Calculations on In substituting for Mo in CaMoO3 [Pnma] (1 in 8) with GGA-PBEsol yield a near-Fermi-level density of states (DOS, window half-width ≈ 0.4 eV) of 0.442 states/eV per atom. Calculations on MoW3Cr9 [R3m] with HSEsol yield a near-Fermi-level density of states (DOS, window half-width ≈ 0.4 eV) of 0.693 states/eV per atom and an E_mix (ref. W₄Cr₉ and Mo₄Cr₉, both R3̄m) of -1.773 meV/atom. With DFT-LDA, we obtain for Ti₂VGe₂ [P4/mbm] a near-Fermi-level density of states (DOS, window half-width ≈ 0.4 eV) of 0.695 states/eV per atom. With vdW-DF2, we obtain for zirconium replacing nickel (Zr_Ni) (8-fold site) in Ti₃Ni₄ [R3̄] (6.25% Zr) a near-Fermi-level density of states (DOS, window half-width ≈ 0.4 eV) of 1.000 states/eV per atom. With HSE, we obtain for a neutral O vacancy in HfZr2O [Pnna] (32-atom cell) a near-Fermi-level density of states (DOS, window half-width ≈ 0.4 eV) of 0.406 states/eV per atom. With r2SCAN+SOC, we obtain for a neutral missing magnesium atom (v_Mg) (next to 4 Au, 6 Mg and 4 Zn) in Mg₃Au₂Zn [P4/mmm] (24-atom cell) a near-Fermi-level density of states (DOS, window half-width ≈ 0.4 eV) of 0.268 states/eV per atom. With HSE, we obtain for Mo substituting for Ta in Ta2Fe3Ni [R-3m] (1 in 8) a near-Fermi-level density of states (DOS, window half-width ≈ 0.4 eV) of 0.445 states/eV per atom, a spin polarization near EF of 27.73 %, a net spin magnetic moment per cell of 46.59 Bohr magnetons and a max. atomic spin moment ms of 3.378 Bohr magnetons. With GGA-PBEsol, we obtain for NbCo2Ga [Fm-3m] a near-Fermi-level density of states (DOS, window half-width ≈ 0.4 eV) of 0.507 states/eV per atom, a spin polarization near EF of 9.74 % and a max. atomic spin moment ms of 1.011 Bohr magnetons. With HSE, we obtain for gold replacing palladium (Au_Pd) in L12 PdCu₃ (1 in 8) a near-Fermi-level density of states (DOS, window half-width ≈ 0.4 eV) of 0.213 states/eV per atom. Calculations on Fe17NiGa6 [C2] with HSE yield a near-Fermi-level density of states (DOS, window half-width ≈ 0.4 eV) of 0.373 states/eV per atom, a spin polarization near EF of -39.63 % and a max. atomic spin moment ms of 3.020 Bohr magnetons. Calculations on zirconium replacing niobium (Zr_Nb) (site 2 of 3) in Nb₅Cr [Cmmm] (2.22% Zr) with HSE (remark: doubtful) yield a near-Fermi-level density of states (DOS, window half-width ≈ 0.4 eV) of 0.936 states/eV per atom. With r2SCAN+SOC, we obtain for calcium replacing lanthanum (Ca_La) in SrLaAuIn [F4̄3m] (1 in 8) a near-Fermi-level density of states (DOS, window half-width ≈ 0.4 eV) of 0.635 states/eV per atom. Calculations on a neutral missing scandium atom (v_Sc) in ScNb₂B₆ [P3̄1m] (54-atom cell) with HSE yield a near-Fermi-level density of states (DOS, window half-width ≈ 0.4 eV) of 0.165 states/eV per atom. Calculations on a neutral Ti-on-Ag antisite in ZrTi2AgN [P4/mmm] (30-atom cell) with r2SCAN+D3(BJ)-ATM yield a near-Fermi-level density of states (DOS, window half-width ≈ 0.4 eV) of 0.760 states/eV per atom. Calculations on Mg2FeO4 [I41/amd] with r2SCAN-L yield a near-Fermi-level density of states (DOS, window half-width ≈ 0.4 eV) of 0.398 states/eV per atom, a spin polarization near EF of 100 % and a max. atomic spin moment ms of 3.220 Bohr magnetons. Calculations on a neutral Ge-on-Si antisite in Zr2Cu2GeSiP2 [P-4m2] (32-atom cell) with GGA-PBEsol yield a near-Fermi-level density of states (DOS, window half-width ≈ 0.4 eV) of 0.168 states/eV per atom.